Computed values

orthorhombic V2CrSi6 (C222, #21) was studied in DFT-LDA, where its DOS within ~0.2 eV of E_F equals 0.579 states/eV per atom.